We ran HSE06 on Cr substituting for Ti in rutile (titania) (charge -1, spin 3/2, about D2h symmetry, nucleus: Ti with 6 O at 1.93 to 2.02 Å, 3.54 Å from the atom with the most spin, mean of 4 alike) (remark: hardly checked against measurements for such a metal) and found that its principal ⁴⁷Ti hyperfine value (smallest in size) is -0.24 MHz, its principal ⁴⁷Ti hyperfine value (middle in size) is -0.34 MHz, its principal ⁴⁷Ti hyperfine value (largest in size) is -0.73 MHz and its core-polarization part of the isotropic ⁴⁷Ti hyperfine coupling is 0.17 MHz.